DFT results

Q: What does r²SCAN give for LiMgPt2Sb2 (R3m)?
A: The width of the photon-energy interval showing hyperbolic behaviour is 0.00 eV, the chroma C* is 57, the L* is 84, the a* (+ red, − green) is 1, the CIELAB b* is 57 and the lowest of the three principal plasma energies is 6.46 eV.

Task: estimate the r²SCAN+rVV10 result for RbRh2Bi2 (I4/mmm).
Answer: width of the photon-energy interval showing hyperbolic behaviour 0.00 eV, chroma C* 6, L* 73, a* (+ red, − green) -2, CIELAB b* 6 and lowest of the three principal plasma energies 2.35 eV

Task: estimate the r²SCAN result for Ta2NbAlB8 (P6/mmm).
Answer: width of the photon-energy interval showing hyperbolic behaviour 0.00 eV, chroma C* 7, L* 79, a* (+ red, − green) 2, CIELAB b* 6 and lowest of the three principal plasma energies 4.95 eV

Q: What does r²SCAN give for Pd2CuIn (I4/mmm)?
A: The width of the photon-energy interval showing hyperbolic behaviour is 0.00 eV, the chroma C* is 4, the L* is 80, the a* (+ red, − green) is -1, the CIELAB b* is 4 and the lowest of the three principal plasma energies is 6.17 eV.

Q: What does r²SCAN give for MgPtSn (R-3m)?
A: The width of the photon-energy interval showing hyperbolic behaviour is 0.00 eV, the chroma C* is 12, the L* is 81, the a* (+ red, − green) is -4, the CIELAB b* is 11 and the lowest of the three principal plasma energies is 5.57 eV.

Task: estimate the r²SCAN+rVV10 result for Li2PtTe (F-43m).
Answer: width of the photon-energy interval showing hyperbolic behaviour 0.00 eV, chroma C* 3, L* 65, a* (+ red, − green) -2, CIELAB b* -2 and lowest of the three principal plasma energies 2.02 eV

Q: What does r²SCAN give for CaNiIn2 (Cmcm)?
A: The width of the photon-energy interval showing hyperbolic behaviour is 0.00 eV, the chroma C* is 3, the L* is 77, the a* (+ red, − green) is -1, the CIELAB b* is -3 and the lowest of the three principal plasma energies is 3.68 eV.

Task: estimate the r²SCAN+rVV10 result for BaBi3Po6 (R-3m).
Answer: width of the photon-energy interval showing hyperbolic behaviour 0.00 eV, chroma C* 5, L* 84, a* (+ red, − green) -1, CIELAB b* -4 and lowest of the three principal plasma energies 1.10 eV

Task: estimate the r²SCAN result for Mg5Pd (P4/mmm).
Answer: width of the photon-energy interval showing hyperbolic behaviour 0.00 eV, chroma C* 0.00, L* 94, a* (+ red, − green) 0.00, CIELAB b* 0.00 and lowest of the three principal plasma energies 6.54 eV

Q: What does r²SCAN give for SrCa2Tl3 (P4/mmm)?
A: The width of the photon-energy interval showing hyperbolic behaviour is 0.00 eV, the chroma C* is 15, the L* is 83, the a* (+ red, − green) is 8, the CIELAB b* is 12 and the lowest of the three principal plasma energies is 5.81 eV.

Q: What does r²SCAN give for ScMgCu4 (F-43m)?
A: The width of the photon-energy interval showing hyperbolic behaviour is 0.00 eV, the chroma C* is 5, the L* is 82, the a* (+ red, − green) is 4, the CIELAB b* is 3 and the lowest of the three principal plasma energies is 4.75 eV.

Q: What does r²SCAN+rVV10 give for Hg9O2 (C2/m)?
A: The width of the photon-energy interval showing hyperbolic behaviour is 0.00 eV, the chroma C* is 5, the L* is 82, the a* (+ red, − green) is 2, the CIELAB b* is 4 and the lowest of the three principal plasma energies is 1.69 eV.